Computed values

- F_O defect in a-In-Zn-O (In/Zn = 1/1), charge +1, as a fluoride ion, with F bonded to Zn at 2.10 Å, In at 2.15 Å, In at 2.19 Å: r²SCAN (remark: a learned potential made the glass) maximum harmonic wavenumber ν̃_max of the defect atoms, host held fixed 398 1/cm, AIM charge q(F) of that atom -0.80 e
- water molecule taken up intact or as two OH groups by a loosely packed amorphous InGaZnO4 network of density 5.24 g/cm³, charge 0, as two hydroxyls, with O bonded to Zn at 2.10 Å, Zn at 2.25 Å, In at 2.26 Å, and O bonded to Ga at 1.93 Å, Zn at 1.95 Å: r²SCAN (remark: a learned potential made the glass) maximum harmonic wavenumber ν̃_max of the defect atoms, host held fixed 3748 1/cm, mean q_Bader of that O -1.26 e
- interstitial fluorine in amorphous indium zinc oxide (In:Zn = 1:5), charge -1, as a fluoride ion, with F bonded to Zn at 1.99 Å, Zn at 2.15 Å, Zn at 2.15 Å: r²SCAN (remark: a learned potential made the glass) maximum harmonic wavenumber ν̃_max of the defect atoms, host held fixed 346 1/cm, AIM charge q(F) of that atom -0.79 e
- Cl_O defect in a-In-Ga-O (In/Ga = 3/1), charge -1, as a chloride ion, with two electrons trapped near it, with Cl bonded to In at 2.51 Å, In at 2.53 Å, In at 2.53 Å, In at 2.60 Å: r²SCAN (remark: a learned potential made the glass; in a larger cell the conduction band may take its electrons) maximum harmonic wavenumber ν̃_max of the defect atoms, host held fixed 319 1/cm, AIM charge q(Cl) of that atom -0.64 e
- O interstitial in 10:1:1 (In:Ga:Zn) amorphous In-Ga-Zn oxide, charge -2, as an oxide ion, with O bonded to Zn at 2.03 Å, In at 2.17 Å, In at 2.35 Å, In at 2.38 Å: r²SCAN (remark: a learned potential made the glass) maximum harmonic wavenumber ν̃_max of the defect atoms, host held fixed 436 1/cm, AIM charge q(O) of that atom -1.30 e
- F_O in a-In2O3, charge +1, as a fluoride ion, with F bonded to In at 2.12 Å, In at 2.17 Å, In at 2.31 Å: r²SCAN (remark: a learned potential made the glass) maximum harmonic wavenumber ν̃_max of the defect atoms, host held fixed 425 1/cm, AIM charge q(F) of that atom -0.79 e
- single F-for-O substitution in an amorphous oxide with cation composition In:Ga:Zn = 3:2:1, charge -1, as a fluoride ion, with two electrons trapped near it, with F bonded to In at 2.19 Å, Ga at 2.19 Å, In at 2.26 Å: r²SCAN (remark: a learned potential made the glass; in a larger cell the conduction band may take its electrons) maximum harmonic wavenumber ν̃_max of the defect atoms, host held fixed 332 1/cm, AIM charge q(F) of that atom -0.82 e
- interstitial oxygen in amorphous indium zinc oxide (In:Zn = 2:1), charge -2, as an oxide ion, with O bonded to Zn at 1.97 Å, Zn at 2.06 Å, In at 2.17 Å, In at 2.19 Å: r²SCAN (remark: a learned potential made the glass) maximum harmonic wavenumber ν̃_max of the defect atoms, host held fixed 528 1/cm, AIM charge q(O) of that atom -1.30 e
- N on O's site in amorphous In-Ga oxide (In:Ga = 2:1), charge -1, as a nitride ion, with N bonded to Ga at 1.85 Å, Ga at 2.00 Å, In at 2.12 Å, In at 2.13 Å: r²SCAN (remark: a learned potential made the glass) maximum harmonic wavenumber ν̃_max of the defect atoms, host held fixed 728 1/cm, AIM charge q(N) of that atom -1.62 e
- single F-for-O substitution in an amorphous oxide with cation composition In:Ga:Zn = 2:2:1, charge -1, as a fluoride ion, with two electrons trapped near it, with F bonded to Ga at 1.81 Å, In at 2.16 Å: r²SCAN (remark: a learned potential made the glass; in a larger cell the conduction band may take its electrons) maximum harmonic wavenumber ν̃_max of the defect atoms, host held fixed 558 1/cm, AIM charge q(F) of that atom -0.80 e
- single F-for-O substitution in an amorphous oxide with cation composition In:Ga:Zn = 1:4:1, charge -1, as a fluoride ion, with two electrons trapped near it, with F bonded to Ga at 1.93 Å, In at 2.24 Å, Zn at 2.32 Å: r²SCAN (remark: a learned potential made the glass) maximum harmonic wavenumber ν̃_max of the defect atoms, host held fixed 413 1/cm, AIM charge q(F) of that atom -0.80 e
- single F-for-O substitution in an amorphous oxide with cation composition In:Ga:Zn = 1:3:6, charge -1, as a fluoride ion, with two electrons trapped near it, with F bonded to Zn at 2.01 Å, Ga at 2.03 Å: r²SCAN (remark: a learned potential made the glass; the ion has left its site, so it's more like an interstitial near a neutral vacancy) maximum harmonic wavenumber ν̃_max of the defect atoms, host held fixed 345 1/cm, AIM charge q(F) of that atom -0.81 e
- single F-for-O substitution in an amorphous oxide with cation composition In:Ga:Zn = 2:1:3, charge +1, as a fluoride ion, with F bonded to Zn at 2.04 Å, Zn at 2.12 Å, In at 2.18 Å: r²SCAN (remark: a learned potential made the glass) maximum harmonic wavenumber ν̃_max of the defect atoms, host held fixed 370 1/cm, AIM charge q(F) of that atom -0.80 e
- N_O defect in a-Ga-Zn-O (Ga/Zn = 1/5), charge -1, as a nitride ion, with N bonded to Ga at 1.84 Å, Ga at 1.85 Å, Zn at 1.96 Å, Zn at 2.08 Å: r²SCAN (remark: a learned potential made the glass) maximum harmonic wavenumber ν̃_max of the defect atoms, host held fixed 810 1/cm, AIM charge q(N) of that atom -1.61 e
- N_O defect in a-In-Ga-O (In/Ga = 1/2), charge -1, as a nitride ion, with N bonded to Ga at 1.87 Å, In at 2.13 Å, Ga at 2.15 Å, In at 2.21 Å: r²SCAN (remark: a learned potential made the glass) maximum harmonic wavenumber ν̃_max of the defect atoms, host held fixed 703 1/cm, AIM charge q(N) of that atom -1.55 e
- O interstitial in 2:3:1 (In:Ga:Zn) amorphous In-Ga-Zn oxide, charge -2, as an oxide ion, with O bonded to Ga at 1.89 Å, Ga at 1.91 Å, In at 2.29 Å, In at 2.37 Å: r²SCAN (remark: a learned potential made the glass) maximum harmonic wavenumber ν̃_max of the defect atoms, host held fixed 632 1/cm, AIM charge q(O) of that atom -1.33 e
- F interstitial in 2:1:1 (In:Ga:Zn) amorphous In-Ga-Zn oxide, charge -1, as a fluoride ion, with F bonded to In at 2.21 Å, In at 2.25 Å: r²SCAN (remark: a learned potential made the glass) maximum harmonic wavenumber ν̃_max of the defect atoms, host held fixed 346 1/cm, AIM charge q(F) of that atom -0.81 e
- single F-for-O substitution in an amorphous oxide with cation composition In:Ga:Zn = 1:3:2, charge +1, as a fluoride ion, with F bonded to Ga at 1.93 Å, In at 2.19 Å: r²SCAN (remark: a learned potential made the glass) maximum harmonic wavenumber ν̃_max of the defect atoms, host held fixed 405 1/cm, AIM charge q(F) of that atom -0.79 e
- single Cl-for-O substitution in an amorphous oxide with cation composition In:Ga:Zn = 1:1:2, charge -1, as a chloride ion, with two electrons trapped near it, with Cl bonded to Zn at 2.49 Å, Zn at 2.52 Å, Zn at 2.63 Å, In at 2.83 Å: r²SCAN (remark: a learned potential made the glass; in a larger cell the conduction band may take its electrons; the ion has left its site, so it's more like an interstitial near a neutral vacancy) maximum harmonic wavenumber ν̃_max of the defect atoms, host held fixed 256 1/cm, AIM charge q(Cl) of that atom -0.69 e
- single F-for-O substitution in an amorphous oxide with cation composition In:Ga:Zn = 3:1:1, charge -1, as a fluoride ion, with two electrons trapped near it, with F bonded to In at 2.25 Å, In at 2.30 Å, In at 2.39 Å: r²SCAN (remark: a learned potential made the glass; in a larger cell the conduction band may take its electrons) maximum harmonic wavenumber ν̃_max of the defect atoms, host held fixed 290 1/cm, AIM charge q(F) of that atom -0.80 e
- interstitial F in amorphous Ga2O3, charge -1, as a fluoride ion, with F bonded to Ga at 1.95 Å, Ga at 1.98 Å: r²SCAN (remark: a learned potential made the glass) maximum harmonic wavenumber ν̃_max of the defect atoms, host held fixed 457 1/cm, AIM charge q(F) of that atom -0.78 e
- single Cl-for-O substitution in an amorphous oxide with cation composition In:Ga:Zn = 4:2:3, charge -1, as a chloride ion, with two electrons trapped near it, with Cl bonded to Ga at 2.31 Å, Zn at 2.63 Å, Zn at 2.73 Å, In at 2.90 Å: r²SCAN (remark: a learned potential made the glass; in a larger cell the conduction band may take its electrons) maximum harmonic wavenumber ν̃_max of the defect atoms, host held fixed 257 1/cm, AIM charge q(Cl) of that atom -0.68 e
- Cl_O defect in a-In-Ga-O (In/Ga = 1/5), charge +1, as a chloride ion, with Cl bonded to In at 2.51 Å, Ga at 2.51 Å: r²SCAN (remark: a learned potential made the glass) maximum harmonic wavenumber ν̃_max of the defect atoms, host held fixed 258 1/cm, AIM charge q(Cl) of that atom -0.63 e
- single Cl-for-O substitution in an amorphous oxide with cation composition In:Ga:Zn = 1:1:4, charge -1, as a chloride ion, with two electrons trapped near it, with Cl bonded to Zn at 2.44 Å, In at 2.69 Å, Zn at 2.78 Å: r²SCAN (remark: a learned potential made the glass) maximum harmonic wavenumber ν̃_max of the defect atoms, host held fixed 213 1/cm, AIM charge q(Cl) of that atom -0.68 e
- interstitial oxygen in amorphous gallium zinc oxide (Ga:Zn = 1:2), charge -2, as an oxide ion, with O bonded to Ga at 1.88 Å, Zn at 1.95 Å, Ga at 2.03 Å, Zn at 2.47 Å: r²SCAN (remark: a learned potential made the glass) maximum harmonic wavenumber ν̃_max of the defect atoms, host held fixed 635 1/cm, AIM charge q(O) of that atom -1.32 e
- single H2O inserted into amorphous In-Ga-Zn oxide (1:2:1 cation ratio) as an intact molecule or an OH pair, charge 0, as two hydroxyls, with O bonded to Ga at 2.06 Å, In at 2.19 Å, In at 2.39 Å, and O bonded to Ga at 1.90 Å, Zn at 2.20 Å, Zn at 2.32 Å: r²SCAN (remark: a learned potential made the glass) maximum harmonic wavenumber ν̃_max of the defect atoms, host held fixed 3701 1/cm, mean q_Bader of that O -1.27 e